Task: estimate the r2SCAN result for lanthanum on the silicon site in zinc blende GeSi.
Answer: nearest-neighbour La–Ge distance, charge state +1 2.78 Å, distance of the La atom from the lattice site, charge +1 1.14 Å, nearest-neighbour La–Ge distance, charge state 0 2.80 Å, distance of the La atom from the lattice site, charge 0 1.14 Å, nearest-neighbour La–Ge distance, charge state -1 2.79 Å and distance of the La atom from the lattice site, charge -1 1.15 Å